Computed values

ZrRhSn (P-62m), r2SCAN structure; PBEsol + Boltzmann transport with a constant mean free path (remark: not checked against measurements); transverse orbital magnetoresistance Δρ/ρ (averaged over three axes, with field times mean free path at 100 T nm) 0.78 %; transverse orbital magnetoresistance Δρ/ρ (averaged over three axes, with field times mean free path at 1000 T nm) 35 %; longitudinal orbital magnetoresistance Δρ/ρ (averaged over three axes, with field times mean free path at 100 T nm) 0.43 %; longitudinal orbital magnetoresistance Δρ/ρ (averaged over three axes, with field times mean free path at 1000 T nm) 14 %
fluorite-type PtGa2 (Fm-3m); r2SCAN + Boltzmann transport (remark: this method missed its lab check); phonon-limited resistivity at 295 K 10.7 μΩ cm; phonon-limited resistivity at 373 K 13.7 μΩ cm; phonon-limited resistivity at 673 K 24.8 μΩ cm
amorphous Al2O3 surface bearing 7.2 OH groups per nm², reaction O-H* + Hf(NMe2)4 → O-Hf(NMe2)3* + HNMe2 (Hf(NMe2)4 = tetrakis(dimethylamido)hafnium) at a full inhibitor layer of butylphosphonic acid (bound by BuPO3H2 + OH* → PC4H10O3* + H2O; 5.4 per nm²), less one molecule per cell,, 1.11 nm² cell, gas at 10 Pa; transition-state theory on optB88-vdW//r2SCAN+rVV10 (remark: not checked against measurements; from a constrained structure, not a true saddle; one patch of a glass that a learned potential made; the final products' energy is unknown; the reference layer relaxed to a lower form; the slab has a lower form; with estimated vibrations); log10 of the net rate per site in s⁻¹, ignoring competing reactions (150 °C) -65.6; log10 of the net rate per site in s⁻¹, ignoring competing reactions (250 °C) -54.1; log10 of the net rate per site in s⁻¹, ignoring competing reactions (350 °C) -46.3
Ru(0001)-p(2×2)-O (θ = 1/4, hcp sites), surface Ru atom (bonded to 9 Ru, and to Br of the adsorbate; 1.2 Å below the adsorbate-free surface's top heavy atom) beside reacted Br2 (split into 2 × Br (on Ru)), coverage 0.99 per nm²; PBEsol ΔSCF on r2SCAN+rVV10 geometries (remark: other products may be lower); core-level Ru 3d5/2 binding energy (from the Fermi level, calibrated to one measured line) 279.60 eV; core-level Ru 3d5/2 binding-energy shift (relative to the substrate's own line) -0.40 eV
a-GaZnO (Ga:Zn = 1:1), O atom (bonded to 1 Ga and 3 Zn; to 4 Zn without the defect; 2.61 Å from the defect) at interstitial H (charge -1; as H on metal; nearest metals Zn at 1.7 Å, Zn at 1.9 Å, Zn at 2.3 Å, Zn at 2.8 Å and Zn at 3.0 Å); LAK on r2SCAN geometries (remark: such values missed their lab check; a learned potential made the glass; usually not the lowest form at this charge; includes a lasting rearrangement of the glass); quadrupole coupling C_Q of ¹⁷O 1.62 MHz
amorphous In-Ga-Zn-O (In:Ga:Zn = 2:1:3), O atom (bonded to 2 In, 1 Ga and 1 Zn at 1.93 to 2.27 Å), defect-free, quenched sample 1; LAK on r2SCAN geometries (remark: such values missed their lab check; a learned potential made the glass); quadrupole coupling C_Q of ¹⁷O -2.34 MHz
OH-terminated α-cristobalite SiO2(101) bearing 4.9 single Si–OH groups per square nanometer, O atom (in C4H11O2Si; bonded to H and Si; accepting an H bond from O, donating an H bond to O) of the adsorbed product of the step O-Si(nPr)(OMe)2* + H2O → O-Si(nPr)(OH)(OMe)* + MeOH (earlier: Si(nPr)(OMe)3 binds at O-H and loses OMe as MeOH), coverage 0.61 per nm²; HSE06 ΔSCF on r2SCAN+rVV10 geometries (remark: not checked against measurements; the product may have lower forms); core-level O 1s binding-energy shift (relative to O bonded to 2 H in gaseous H2O) -1.59 eV
Zn_Co substitution at the Σ11 (113)[1-10] STGB in CaF2-type CoSi2, 2.13 solute atoms per nm²; r2SCAN; shortest Zn-Si distance 2.44 Å; shortest Zn-Co distance 2.60 Å; expansion normal to the boundary, relative to the clean one 0.16 Å
clean m-ZrO2(-111), Si atom (in SiH3; bonded to 3 H, and to O of the surface) of reacted trisilylamine (split into SiH3 (on O) and H6NSi2 (on Zr)), coverage 0.75 per nm²; HSE06 ΔSCF on r2SCAN+rVV10 geometries (remark: not checked against measurements; other products may be lower); core-level Si 2p3/2 binding-energy shift (relative to Si bonded to 3 H and N in gaseous SiH3(NSi2H6)) -0.65 eV
HCN adsorbed on Al/Ir-terminated IrAl(110); RPBE//rev-vdW-DF2 (remark: the same calculation in rev-vdW-DF2 missed its lab check on binding energies); harmonic free energy of adsorption at 10 Pa (200 °C) 0.73 eV; harmonic free energy of adsorption at 10 Pa (300 °C) 0.98 eV; harmonic free energy of adsorption at 10 Pa (400 °C) 1.23 eV
dissociation step *cyclo[CH2CH2CHCHCH] → *CpH + *H on the (110) surface of RhAl (Al/Rh-terminated); harmonic transition-state theory on rev-vdW-DF2 (remark: this method missed its lab check on barriers); log10 of the forward rate constant in s⁻¹ (200 °C) 7.0; log10 of the forward rate constant in s⁻¹ (300 °C) 8.1; log10 of the forward rate constant in s⁻¹ (400 °C) 8.9; log10 of the backward rate constant in s⁻¹ (300 °C, per site at unit coverages) 3.9
otherwise clean GaAs(001) with the β2(2×4) reconstruction, reaction In(CH3)2* → InCH3* + CH3(g) (desorption of a radical) at a surface As atom at the trench's edge, 2.55 nm² cell; RPBE//r2SCAN+rVV10 (remark: not checked against measurements; the surface rearranged as it relaxed); desorption energy 2.20 eV